Calculated properties

Task: estimate the GGA-PBE result for Zn3CTe (P3m1, No. 156) (same cell size and shape as Zn3CSe).
Answer: density of electronic states g(E) within roughly 0.2 eV on either side of the Fermi level 0.160 states/eV per atom

Task: estimate the GGA-PBEsol result for LiNbO3-type MnSnO3 (biaxially strained by +2% in the (0001) plane) (remark: doubtful).
Answer: density of electronic states g(E) within roughly 0.2 eV on either side of the Fermi level 0.083 states/eV per atom

Q: What does LDA (VWN) give for Pr2CuO4 (I4/mmm, No. 139)?
A: The calculated bandgap energy is 0.00 eV.

Q: What does rev-vdW-DF2 give for FeNiSSe (Pmm2, No. 25) (biaxially strained by +1% in the (001) plane)?
A: The a is 3.711 Å, the unit cell dimension b is 3.725 Å, the c lattice constant is 5.038 Å, the mass density is 5.378 g/cm³, the average nearest-neighbor distance is 2.245 Å and the shortest bond length from Fe to its first coordination sphere is 2.210 Å.

Task: estimate the PBE+D3 result for a two-dimensional crystal of CdBr2.
Answer: ionization energy 7.39 eV

Task: estimate the GGA-PBE result for HfLu (P-6m2, No. 187).
Answer: density of electronic states g(E) within roughly 0.2 eV on either side of the Fermi level 1.258 states/eV per atom and avg. Fermi velocity vF 2.829 10⁵ m/s

Q: What does GGA-PBEsol give for Pb3SnSeTe3 (P4/mmm, No. 123) (uniaxially strained by +0.5% along [110])?
A: The strain energy is 0.258 meV/atom and the uniaxial stress (tension positive) is 0.628 GPa.

Q: What does SevenNet-0 (machine-learned potential) give for Bi2GaInS6 (P-6m2) (+3% uniaxial strain along [0001])?
A: The average volume per atom is 25.5 Å^3/atom.